Crystal & Symmetry & System & Functional & r²SCAN BTE mode-averaged phonon linewidth normalized by frequency at 300 K with mass substitution on one element [%] & Wave-like tunneling fraction of the lattice thermal conductivity at 300 K from the Boltzmann transport equation in r2SCAN with the mass of one element altered [%] & Four-phonon contribution to the total scattering rate of heat-carrying phonons at 300 K with one element's mass modified (BTE, r2SCAN) [%] & Phonon mean free path at 50% cumulative lattice thermal conductivity at 300 K (BTE, r2SCAN, one element's mass changed) [nm] \\
\hline
Ga$_4$BaO$_7$ & Pnma, no. 62 & temperature: 300, mass of: Ga, mass: 27.0 & Boltzmann equation in r²SCAN, with Ga's mass set to 27 & 3.25 & 35.64 & 12.9 & 1.9 \\